| compound | symmetry | system | theory | remark | result |
|---|---|---|---|---|---|
| gas-phase dissociative ionization e⁻ + Ru(EtCp)Me(CO)2 → RuMe(CO)2 + EtCp⁺ + 2 e⁻ | - | - | ωB97M-V//ωB97X-D3(BJ) | not checked against measurements; a ground state's spin is unsure | thermochemical reaction threshold ΔE(0 K) 12.14 eV |
| one O atom + pristine monolayer graphene (free-standing) | - | at the transition state for passing through | r2SCAN+rVV10 | bonds of the sheet break open | total magnetization 0.00 μB |
| clean Si-Co-Si trilayer-terminated CoSi2(111) | - | C atom (in C3H5O; bonded to 3 H and C) of reacted EtCOOH (split into C3H5O (on Co and Si) and OH (on Si)), coverage 0.91 per nm² | PBEsol ΔSCF on r2SCAN+rVV10 geometries | not checked against measurements; other products may be lower | C 1s BE shift referenced to C with 3 H and one C as bonded neighbours in propanoic acid vapour, after addition of the adsorbate-free substrate's work function -1.31 eV |
| amorphous indium gallium zinc oxide with an atomic ratio of In:Ga:Zn = 3:1:2 | - | O atom (bonded to 3 In and 1 Zn at 1.97 to 2.32 Å), defect-free, quenched sample 7 | r2SCAN with semicore states | such values missed their lab check; a learned potential made the glass | nuclear quadrupole coupling constant C_Q of ¹⁷O -3.83 MHz |
| gaseous GeMe2(OMe)2 | - | name: dimethoxydimethylgermane | ωB97M-V without VV10//ωB97X-D3(BJ) | - | molecular dipole moment 0.87 D |
| Ta substituting for one Si atom in the outermost atomic layer of Si-terminated IrSi(011) | - | axes b < a < c | r2SCAN+rVV10 on rescaled rev-vdW-DF2 geometries | the same calculation in rev-vdW-DF2 missed its lab check on pure metals | E_f(Ta_Si) with respect to solid Ta and Si 1.42 eV |
| gas-phase dissociation TaF5(OMe2)⁻ → TaF4(OMe2)⁻ (as loosely held pieces) + F | - | - | ωB97M-V//ωB97X-D3(BJ) | not checked against measurements | dissociation energy at 0 K 5.44 eV |
| tBuNH2 adsorbed on amorphous HfO2 with 6.7 OH per nm² | - | coverage 0.84 per nm², intact | rev-vdW-DF2//r2SCAN+rVV10 | not checked against measurements; one small patch, and a learned potential made the glass | Ead (negative values indicate attraction to the surface) -1.19 eV |
| an adlayer of tmm on Ru/Si-terminated CsCl-type RuSi(110) | - | 0.97 nm² cell, tmm: trimethylenemethane | RPBE//rev-vdW-DF2 | not checked against measurements | adlayer formation energy per adsorbate at 1.0/nm², with gaseous CH4 and H2 as reference states 4.97 eV; adlayer formation energy per adsorbate at 2.1/nm², with gaseous CH4 and H2 as reference states 5.13 eV; adlayer formation energy per adsorbate at 3.1/nm², with gaseous CH4 and H2 as reference states 5.38 eV; adlayer formation energy per adsorbate at 4.1/nm², with gaseous CH4 and H2 as reference states 5.89 eV; adlayer formation energy per adsorbate at 5.1/nm², with gaseous CH4 and H2 as reference states 6.52 eV |
| Ge substituting for Al at the 180° domain wall on (21-30) in wurtzite AlN | - | an IDB* with a kink every 2½ cells, whose step moves those kinks, charge +1, one defect per 82 Å² of wall | r2SCAN+rVV10 | - | shortest bond length of Ge at its most favourable position at the domain wall 1.85 Å; Ge Bader charge at the energetically favored wall site 2.11 e; min. Ge bond length (preferred domain) 1.87 Å; Bader charge on Ge in the energetically favored domain 2.08 e |
| gaseous SiCl(CH3)3 | - | - | PBE0-D3(BJ) | - | distance between bonded C and H atoms 1.09 Å; distance between bonded Si and C atoms 1.86 Å; distance between bonded Si and Cl atoms 2.08 Å |
| Nb3SnS6 | P6_3/mcm | r2SCAN structure | PBEsol | - | mean Fermi velocity vF 3.72 ×10⁵ m/s |
| a-Si2N2O with NH2, OH and NH surface densities of 1.7, 3.4 and 3.4 nm⁻² | - | RuO4 adsorbed, 1.18 nm² cell | transition-state theory on r2SCAN+rVV10 | not checked against measurements; an electron probably moves on adsorption; one patch of a glass that a learned potential made; the slab has a lower form | Ea(molecular desorption, 250 °C) in the Arrhenius rate law 0.46 eV; log10(ν_des / s⁻¹) for desorption of the intact molecule at 250 °C 15.3; log10(k_des/s⁻¹) for molecular desorption at 150 °C 9.8; log10(k_des/s⁻¹) for molecular desorption at 250 °C 10.8; log10(k_des/s⁻¹) for molecular desorption at 350 °C 11.5; log10(k_des/s⁻¹) for molecular desorption at 450 °C 12.0 |
| monolayer MoS2 with 2.9 S per nm² replaced by F | - | reaction S(surface) + 1/2 F2(g) → F(surface) + 1/2 S2(g), 1.40 nm² cell | rev-vdW-DF2//r2SCAN+rVV10 | not checked against measurements | cumulative average reaction energy up to this coverage, starting from zero 0.18 eV |
| amorphous In-Ga-Zn oxide (In:Ga:Zn = 2:1:1) | - | O atom (bonded to 2 In and 1 Ga at 1.82 to 2.08 Å), defect-free, quenched sample 4 | r2SCAN with semicore states | such values missed their lab check; a learned potential made the glass | nuclear quadrupole coupling constant C_Q of ¹⁷O 3.66 MHz |
| Mo substituting for Si at the coincidence interface of tetragonal MoSi2(110) with bcc Ta(110) | - | one antisite atom per 1.06 nm², matched at 3:7 surface cells, rotated by 24.7°, Ta strained by 1.4% and -3.1% | r2SCAN | this method missed its lab check; an idealized interface, with no sites tried inside the Ta; the conductor would break within itself first | negative of the Rice–Wang embrittling potency for an antisite atom on the MoSi2 fracture surface -0.97 eV; change in the work of separation per unit area, antisite atom on the MoSi2 fracture surface -0.15 J m-2 |